Computed values

Compound & Functional & Remark & Upper bound on log10(k∞/cm³ molecule⁻¹ s⁻¹) at 100 °C & Upper bound on log10(k∞/cm³ molecule⁻¹ s⁻¹) at 200 °C & Upper bound on log10(k∞/cm³ molecule⁻¹ s⁻¹) at 300 °C & Upper bound on log10(k∞/cm³ molecule⁻¹ s⁻¹) at 400 °C \\
\hline
protonolysis reaction Al(CH3)3 + CH3C(O)OH → Al(CH3C(O)O)(CH3)2 + CH4 in the gas phase & collision theory for hard spheres 5 Å across & not checked against measurements; no saddle was found, and the real rate may be far lower & -9.4 & -9.4 & -9.3 & -9.3 \\